compound, system, theory, remark, "base-10 logarithm of the per-site net rate in s⁻¹ at 150 °C, assuming no competing reactions", "base-10 logarithm of the per-site net rate in s⁻¹ at 250 °C, assuming no competing reactions", "base-10 logarithm of the per-site net rate in s⁻¹ at 350 °C, assuming no competing reactions"
"model SiOCH: methylated a-SiO2, 2.8 Si-CH3 nm⁻², 1.4 OH nm⁻²", "reaction O-H* + Ru(chd)(CO)3 → O-Ru(CO)3(chd·H)* (Ru(chd)(CO)3 = tricarbonyl(1,3-cyclohexadiene)ruthenium) at a full inhibitor layer of acetic acid (bound by AcOH + OH* → C2H3O2* + H2O; 0.7 per nm²), cell footprint 1.45 nm², gas pressure set to 10 Pa", transition-state theory on rev-vdW-DF2//r2SCAN+rVV10, "not checked against measurements; a higher saddle may lie on the way; an unconfirmed saddle; one patch of a glass that a learned potential made; the product can fall back, so it assumes a further step that takes 1 s; the slab may have a lower form; with estimated vibrations", -40.0, -35.4, -32.2